DFT results

Zr6NbZn5 [No. 71] | DFT-r2SCAN | ε_2 at 0.5 eV excluding the intraband (Drude) term 56 | ε_2 at 0.75 eV excluding the intraband (Drude) term 29 | ε_2 at 1 eV excluding the intraband (Drude) term 31 | ε_2 at 1.25 eV excluding the intraband (Drude) term 30 | ε_2 at 1.5 eV excluding the intraband (Drude) term 27 | ε_2 at 2 eV excluding the intraband (Drude) term 24
RhUS3 [No. 62] | DFT-r2SCAN | ε_2 at 0.5 eV excluding the intraband (Drude) term 24 | ε_2 at 0.75 eV excluding the intraband (Drude) term 21 | ε_2 at 1 eV excluding the intraband (Drude) term 12 | ε_2 at 1.25 eV excluding the intraband (Drude) term 10 | ε_2 at 1.5 eV excluding the intraband (Drude) term 12 | ε_2 at 2 eV excluding the intraband (Drude) term 12
Pd2CuBi [No. 123] | DFT-r2SCAN | ε_2 at 3 eV excluding the intraband (Drude) term 11 | ε_2 at 5 eV excluding the intraband (Drude) term 7.4
Y2ScIn2 [No. 127] | DFT-r2SCAN | ε_2 at 3 eV excluding the intraband (Drude) term 7.6 | ε_2 at 5 eV excluding the intraband (Drude) term 11
Zr4SnN2S [No. 187] | DFT-r2SCAN | ε_2 at 3 eV excluding the intraband (Drude) term 12 | ε_2 at 5 eV excluding the intraband (Drude) term 7.1
CaMgCu2Si2 [No. 164] | DFT-r2SCAN | ε_2 at 3 eV excluding the intraband (Drude) term 17 | ε_2 at 5 eV excluding the intraband (Drude) term 8.2
PtAl6Si2 [No. 189] | DFT-r2SCAN | ε_2 at 3 eV excluding the intraband (Drude) term 26 | ε_2 at 5 eV excluding the intraband (Drude) term 5.6
Ag3Zn2Al2 [No. 2] | DFT-r2SCAN | ε_2 at 0.5 eV excluding the intraband (Drude) term 96 | ε_2 at 0.75 eV excluding the intraband (Drude) term 69 | ε_2 at 1 eV excluding the intraband (Drude) term 45 | ε_2 at 1.25 eV excluding the intraband (Drude) term 36 | ε_2 at 1.5 eV excluding the intraband (Drude) term 29 | ε_2 at 2 eV excluding the intraband (Drude) term 23
Ni4Pd [Immm] | DFT-r2SCAN | ε_2 at 0.5 eV excluding the intraband (Drude) term 58 | ε_2 at 0.75 eV excluding the intraband (Drude) term 41 | ε_2 at 1 eV excluding the intraband (Drude) term 37 | ε_2 at 1.25 eV excluding the intraband (Drude) term 36 | ε_2 at 1.5 eV excluding the intraband (Drude) term 29 | ε_2 at 2 eV excluding the intraband (Drude) term 20
Y2Pt4AlSi3 [No. 115] | DFT-r2SCAN | ε_2 at 0.5 eV excluding the intraband (Drude) term 64 | ε_2 at 0.75 eV excluding the intraband (Drude) term 31 | ε_2 at 1 eV excluding the intraband (Drude) term 23 | ε_2 at 1.25 eV excluding the intraband (Drude) term 22 | ε_2 at 1.5 eV excluding the intraband (Drude) term 16 | ε_2 at 2 eV excluding the intraband (Drude) term 10
Ba2Pd6P3 [No. 189] | DFT-r2SCAN | ε_2 at 0.5 eV excluding the intraband (Drude) term 42 | ε_2 at 0.75 eV excluding the intraband (Drude) term 30 | ε_2 at 1 eV excluding the intraband (Drude) term 22 | ε_2 at 1.25 eV excluding the intraband (Drude) term 22 | ε_2 at 1.5 eV excluding the intraband (Drude) term 22 | ε_2 at 2 eV excluding the intraband (Drude) term 13
ordered SrPt2In0.5Al1.5 [No. 115] | DFT-r2SCAN | ε_2 at 0.5 eV excluding the intraband (Drude) term 82 | ε_2 at 0.75 eV excluding the intraband (Drude) term 52 | ε_2 at 1 eV excluding the intraband (Drude) term 35 | ε_2 at 1.25 eV excluding the intraband (Drude) term 27 | ε_2 at 1.5 eV excluding the intraband (Drude) term 20 | ε_2 at 2 eV excluding the intraband (Drude) term 13
Ta6W2Mo [No. 12] | DFT-r2SCAN | ε_2 at 0.5 eV excluding the intraband (Drude) term 91 | ε_2 at 0.75 eV excluding the intraband (Drude) term 44 | ε_2 at 1 eV excluding the intraband (Drude) term 25 | ε_2 at 1.25 eV excluding the intraband (Drude) term 17 | ε_2 at 1.5 eV excluding the intraband (Drude) term 16 | ε_2 at 2 eV excluding the intraband (Drude) term 19
GaSnSe [No. 166] | r2SCAN+rVV10 | ε_2 at 0.5 eV excluding the intraband (Drude) term 8.9 | ε_2 at 0.75 eV excluding the intraband (Drude) term 8.7 | ε_2 at 1 eV excluding the intraband (Drude) term 4.5 | ε_2 at 1.25 eV excluding the intraband (Drude) term 2.3 | ε_2 at 1.5 eV excluding the intraband (Drude) term 2.6 | ε_2 at 2 eV excluding the intraband (Drude) term 5.4
HfTiSbAs [P-6m2] | DFT-r2SCAN | ε_2 at 3 eV excluding the intraband (Drude) term 17 | ε_2 at 5 eV excluding the intraband (Drude) term 9.2
WIrZn [No. 129] | DFT-r2SCAN | ε_2 at 3 eV excluding the intraband (Drude) term 24 | ε_2 at 5 eV excluding the intraband (Drude) term 17
Y3Mg3Cu2Au [No. 189] | DFT-r2SCAN | ε_2 at 3 eV excluding the intraband (Drude) term 8.6 | ε_2 at 5 eV excluding the intraband (Drude) term 5.7
LaMg6Ag4 [No. 187] | DFT-r2SCAN | ε_2 at 3 eV excluding the intraband (Drude) term 9.3 | ε_2 at 5 eV excluding the intraband (Drude) term 2.9
La4P3F [No. 65] | r2SCAN+rVV10 | ε_2 at 0.5 eV excluding the intraband (Drude) term 25 | ε_2 at 0.75 eV excluding the intraband (Drude) term 13 | ε_2 at 1 eV excluding the intraband (Drude) term 4.9 | ε_2 at 1.25 eV excluding the intraband (Drude) term 2.1 | ε_2 at 1.5 eV excluding the intraband (Drude) term 1.7 | ε_2 at 2 eV excluding the intraband (Drude) term 3.2
ScRhGa2 [Cmcm] | DFT-r2SCAN | ε_2 at 3 eV excluding the intraband (Drude) term 12 | ε_2 at 5 eV excluding the intraband (Drude) term 9.0
La8MgGa2 [Immm] | DFT-r2SCAN | ε_2 at 0.5 eV excluding the intraband (Drude) term 96 | ε_2 at 0.75 eV excluding the intraband (Drude) term 64 | ε_2 at 1 eV excluding the intraband (Drude) term 51 | ε_2 at 1.25 eV excluding the intraband (Drude) term 40 | ε_2 at 1.5 eV excluding the intraband (Drude) term 35 | ε_2 at 2 eV excluding the intraband (Drude) term 24
LaY4P5 [No. 71] | DFT-r2SCAN | ε_2 at 0.5 eV excluding the intraband (Drude) term 1.5 | ε_2 at 0.75 eV excluding the intraband (Drude) term 5.3 | ε_2 at 1 eV excluding the intraband (Drude) term 9.0 | ε_2 at 1.25 eV excluding the intraband (Drude) term 9.2 | ε_2 at 1.5 eV excluding the intraband (Drude) term 9.7 | ε_2 at 2 eV excluding the intraband (Drude) term 9.4
ThTcAsN [No. 129] | DFT-r2SCAN | ε_2 at 3 eV excluding the intraband (Drude) term 9.8 | ε_2 at 5 eV excluding the intraband (Drude) term 12
CeNi5B2 [No. 71] | DFT-r2SCAN | ε_2 at 0.5 eV excluding the intraband (Drude) term 59 | ε_2 at 0.75 eV excluding the intraband (Drude) term 46 | ε_2 at 1 eV excluding the intraband (Drude) term 53 | ε_2 at 1.25 eV excluding the intraband (Drude) term 46 | ε_2 at 1.5 eV excluding the intraband (Drude) term 38 | ε_2 at 2 eV excluding the intraband (Drude) term 30